{"formula": "dissociative electron attachment to gas-phase WCl2Br yielding Cl⁻ and WClBr", "xc": "ωB97M-V//ωB97X-D3(BJ)", "remark": "not checked against measurements; a ground state's spin is unsure", "thermodynamic threshold (T = 0 K) [eV]": 0.86}
{"formula": "transition state of the gas-phase reaction MoH2Cp2 + Si(NH2)4 → MoH(NH2)Cp2 + SiH(NH2)3", "case": "singlet path; second reactant: a molecular model of an amino group; surface modeled: silicon nitride", "xc": "ωB97X-D3(BJ)", "unsigned imaginary frequency ν_i [1/cm]": 237, "length of the additional Mo-Si bond between the two reactants [Å]": 3.18, "Mayer bond order (MBO) of the additional Mo–Si bond linking the reactants": 0.15, "total Hirshfeld charge of the reactant 1 fragment [e]": 0.16}
{"formula": "amorphous 3:1:2 indium-gallium-zinc oxide", "case": "In atom (bonded to 6 O at 2.13 to 2.27 Å), quenched structure 2, no defects", "xc": "LAK on r2SCAN geometries", "remark": "such values missed their lab check, which had only other elements; a learned potential made the glass", "QCC C_Q for In-115 [MHz]": -139}
{"formula": "freestanding (100)-oriented Hf0.5Zr0.5O2 thin film 6 cation layers thick, cut from the ferroelectric orthorhombic Pca2_1 phase", "case": "[001] polar axis, Hf and Zr on alternating atomic planes, HF adsorbed on both surfaces at 1 per 26 Å² each", "xc": "one-shot HSE06 on r2SCAN+rVV10 orbitals and geometries", "remark": "this method missed its lab check; sensitive to the arrangement of H; the k-mesh can miss a band edge", "depth of the bulk valence band maximum below the vacuum level of the positive polar face [eV]": 8.66, "ionization energy from the bulk VBM at the negative polar surface [eV]": 8.87}
{"formula": "amorphous In-Ga-Zn oxide (In:Ga:Zn = 1:3:2)", "case": "O atom (of a hydroxyl; neighbours Ga at 1.99 Å (which has 5 O), Ga at 2.02 Å (4 O), In at 2.43 Å (5 O); H at 0.971 Å; 0.97 Å from the defect) at an O vacancy holding two H (charge +2; as one H on metal and a hydroxyl; the missing O was bonded to 2 In, 1 Ga and 1 Zn; nearest metals Ga at 1.7 Å, In at 2.2 Å, Zn at 2.6 Å, In at 2.7 Å and Ga at 3.7 Å)", "xc": "HSE06 on r2SCAN geometries", "remark": "such values missed their lab check; a learned potential made the glass", "nuclear quadrupole coupling constant C_Q of ¹⁷O [MHz]": -6.42, "asymmetry parameter η of the electric field gradient tensor": 0.28}
{"formula": "the gas-phase dissociative electron attachment e⁻ + CoF2Cl → CoF2 + Cl⁻", "xc": "ωB97M-V//ωB97X-D3(BJ)", "remark": "not checked against measurements", "thermodynamic threshold (T = 0 K) [eV]": -1.72}
{"formula": "the reaction Al(iPr-amd)(CH3)* → Al(iPr-amd)* + CH3* on Cu(111)", "case": "iPr-amd: N,N'-diisopropylacetamidinate", "xc": "RPBE//rev-vdW-DF2", "barrier height from the adsorbed reactant to the transition state [eV]": 0.58}
{"formula": "amorphous 1:2:1 indium-gallium-zinc oxide", "case": "O vacancy holding one H (charge 0; as H on metal; the missing O was bonded to 3 In and 1 Ga; nearest metals Ga at 2.2 Å, In at 2.4 Å, In at 2.5 Å, In at 2.6 Å and Zn at 3.1 Å)", "xc": "HSE06 on r2SCAN geometries", "remark": "not checked against measurements; a learned potential made the glass; it may ionize in a larger cell; this form is never the stable one in HSE06", "In, Ga and H hyperfine-induced ESR width (SD of the full spectrum about its centre) [mT]": 779.9, "standard deviation of the full EPR spectrum due to In, Ga and H hyperfine splittings excluding the largest-contributing nucleus [mT]": 28.8, "spin participation ratio (as a fraction of a cell of about 170 atoms)": 0.027}